DFT results

GGA-PBEsol gives TaCo3 [P63/mmc, No. 194] a DOS near EF (about ±0.2 eV) of 0.908 states/eV per atom.

LDA gives PdAl2 [Fm-3m] a DOS near EF (about ±0.2 eV) of 0.380 states/eV per atom and a Fermi velocity averaged over the Fermi surface of 10.61 10⁵ m/s.

optB86b-vdW predicts that TiNi5 [C2/m] has a DOS near EF (about ±0.2 eV) of 1.035 states/eV per atom.

GGA-PBEsol gives FeCuSb2O6 [R3, No. 146] (at the lattice parameters of FeCuBi2O6) a DOS near EF (about ±0.2 eV) of 0.314 states/eV per atom, a DOS spin polarization near EF of 18.40 % and a maximum local spin moment of 3.767 μB.

SOGGA11 predicts that Ru3CoAgAl4 [Fmm2, No. 42] (+3.6% (001) biaxial strain) (remark: doubtful: the average over energy may be far from the value at the Fermi level itself, and can even change the other way) has a DOS near EF (about ±0.2 eV) of 0.821 states/eV per atom.

HSE predicts that rock-salt ZrN [Fm-3m, No. 225] has a DOS near EF (about ±0.2 eV) of 0.278 states/eV per atom and a Fermi velocity averaged over the Fermi surface of 12.14 10⁵ m/s.

r²SCAN predicts that PdAg2Se [Cmcm] (on the lattice of PdAg2S) has a DOS near EF (about ±0.2 eV) of 0.117 states/eV per atom.

vdW-DF-cx+U gives La3ScPt4 [P4/mmm] (on the lattice of Ca3ScPt4) (remark: doubtful) a DOS near EF (about ±0.2 eV) of 0.700 states/eV per atom.